Calculated properties

an independent-particle absorption spectrum (r2SCAN+rVV10, shifted to HSE06's gap) run on AsPSe3 [P3] finished: theoretical maximum solar cell efficiency for a film 50 nm thick = 25.1 %, birefringence value (Δn) at λ = 589 nm = 0.859, optical constant n at 589 nm = 5.34, calculated energy of the absorption threshold above the fundamental gap = 0.06 eV
an independent-particle absorption spectrum (r2SCAN+rVV10, shifted to HSE06's gap) run on CsSnBr2Cl [P4/mmm] finished: theoretical maximum solar cell efficiency for a film 50 nm thick = 11.0 %, birefringence value (Δn) at λ = 589 nm = 0.307, optical constant n at 589 nm = 2.59, calculated energy of the absorption threshold above the fundamental gap = 0.04 eV